DFT results

r2SCAN+rVV10 predicts that an isolated Al atom adsorbed at the B-type ledge of Ir(111) (triangular microfacet geometry) (remark: the program warned about an electronic state) has a closest Ir contact distance at the base of the step of 2.46 Å, a Bader charge at the foot of the step of 1.63 e and an absolute value of the Hirshfeld magnetic moment at the step's foot of 0.00 μ_B.